DFT results

hexagonal Mn6Ga5 (space group P63/mmc), Al atom occupying a Ga lattice site (AlGa) (next to 9 Mn), 1 in 20 / r2SCAN / electronic DOS in a window of about ±0.4 eV centered on the Fermi energy: 0.651 states/eV per atom / spin polarisation near the Fermi level: -25.46 % / M_tot per cell: 65.69 μ_B / largest atomic spin magnetic moment: 3.127 μ_B
rhombohedral SnSTe (space group R3m), Hf atom occupying a Sn lattice site (HfSn) (3-fold site), 1 in 8 / HSE06 / electronic DOS in a window of about ±0.4 eV centered on the Fermi energy: 0.181 states/eV per atom
orthorhombic SnGe5 (space group Pmm2), neutral antisite Ge on the Sn sublattice (GeSn), 24-atom cell / LDA / electronic DOS in a window of about ±0.4 eV centered on the Fermi energy: 0.048 states/eV per atom
trigonal K3TiTa2O9 (space group P-3m1), neutral antisite Ti on the Ta sublattice (TiTa), 30-atom cell / PBEsol / electronic DOS in a window of about ±0.4 eV centered on the Fermi energy: 0.446 states/eV per atom
tetragonal NiIn3 (space group P42/mnm), Pb atom occupying an In lattice site (PbIn) (6-fold site), 1 in 24 / PBEsol / electronic DOS in a window of about ±0.4 eV centered on the Fermi energy: 0.494 states/eV per atom
rhombohedral In3Se4 (space group R-3m), Cu atom occupying an In lattice site (CuIn) (6-fold site), 1 in 12 / HSE06 (remark: doubtful) / electronic DOS in a window of about ±0.4 eV centered on the Fermi energy: 0.109 states/eV per atom
cubic NbNi4Al (space group F-43m) / PBEsol / electronic DOS in a window of about ±0.4 eV centered on the Fermi energy: 0.912 states/eV per atom
monoclinic Nb2Mo2S7Se (space group Cm) / r2SCAN+D3(BJ) / electronic DOS in a window of about ±0.4 eV centered on the Fermi energy: 0.470 states/eV per atom